Calculations on Bi substituting for In (next to 2 Sb and 4 Se) in In2SbSe [P4/mmm] (1 in 16) with HSE06 yield a density of states N(E) averaged over approximately E_F ± 0.4 eV of 0.270 states/eV per atom.

Calculations on substitutional lead on the thallium site (Pb_Tl) (site 2 of 2) in AuTlSb [#33] (1 in every 8 substituted) with optB88-vdW yield a density of states N(E) averaged over approximately E_F ± 0.4 eV of 0.347 states/eV per atom.